Li3Sc3AlGe2 (P-62m, hexagonal)
functional: DFT (r2SCAN)
formation energy from the elements: -0.57 eV per atom

oxide argyrodite Li6O(PO4)Br
functional: DFT (r2SCAN)
density: 2.73 g/cc
energy above the lowest-energy combination of other phases: -2 meV/atom
crystal binding energy relative to isolated atoms: 4.50 eV per atom